Computed values

PdInSn [P42/mmc, #131] / HSE06 hybrid DFT / lowest Γ-point phonon frequency excluding acoustic modes (imaginary reported as negative): 79.98 1/cm